Calculations on orthorhombic Au2ScF5 (#71) (at p = 6 GPa) with HSE yield a calculated band gap of 1.4 eV.
As measured, CdS (greenockite, P63mc) has a band gap of 2.4 eV. Calculations on orthorhombic CdS (cadmium sulfide) (#59) with r²SCAN yield a calculated band gap of 1.6 eV.
With HSE, we obtain for Ra2AsI (R-3m) a calculated band gap of 1.9 eV.
With LDA, we obtain for monoclinic CoTe5 (#10) (at p = 1 GPa) a calculated band gap of 0.0 eV.
With HISS, we obtain for monoclinic ordered AgGaSe0.5Te1.5 (#5) a calculated band gap of 1.7 eV.
Calculations on cubic Ge3P4 (#227) with WC yield a calculated band gap of 0.0 eV.
In experiments on SrHfO3 (cubic perovskite, Pm-3m), the band gap is 6.1 eV. Calculations on SrHfO3 (R-3) with HSE yield a calculated band gap of 6.2 eV.
Calculations on tetragonal BeHg3S4 (#121) with DD-PBE0 yield a calculated band gap of 1.2 eV.
With TASK, we obtain for monoclinic AsS2 (#12) (at the lattice parameters of SbS2) a calculated band gap of 1.5 eV.
With rSCAN, we obtain for cubic TiV2Cu (#216) a calculated band gap of 0.0 eV.
With HISS, we obtain for NaH3N3C3O3Cl (R3m) (-0.75% biaxial strain in the (0001) plane) a calculated band gap of 7.2 eV.
Calculations on laitakarite (Bi4Se3) (-4.5% uniaxial deformation along [1-100], cell otherwise fixed) with HSE06+D3(BJ) yield a calculated band gap of 0.0 eV.
Calculations on orthorhombic TaW2MoP4 (#25) with HSE yield a calculated band gap of 0.0 eV.
Experimentally, PtSe2 (1T, P-3m1) has a band gap of 0.62 eV (film, bilayer, scanning tunneling spectroscopy). With HSE06+D3(BJ), we obtain for rhombohedral PtSe2 (platinum diselenide) (#166) (at p = 2 GPa) a calculated band gap of 0.0 eV.
With LDA, we obtain for trigonal ScInPbBr6 (#149) a calculated band gap of 2.1 eV.
With HISS+SOC, we obtain for hexagonal Ru5Ni (#187) (at the lattice parameters of Ru5Pt) a calculated band gap of 0.0 eV.